Simulation summary

According to TASK, a neutral Sn vacancy (site 3 of 3) in Sn3GeO5 in P21 (36-atom cell) has a calculated largest gap near EF of 2.423 eV and a calculated highest occupied to lowest unoccupied eigenvalue gap of 2.423 eV.